Crystal, Symmetry, Case, Theory, Remark, E_bind (positive means attraction) for F_O⁻ + Ge_Al³⁻ -> (F_O–Ge_Al)⁴⁻ [eV]
alpha-Al2O3, R-3c, F on O's site next to Ge on Al's site, r2SCAN meta-GGA, some electrons of F_O–Ge_Al(-4) may be the host's own; some electrons of Ge_Al(-3) may be the host's own, 2.63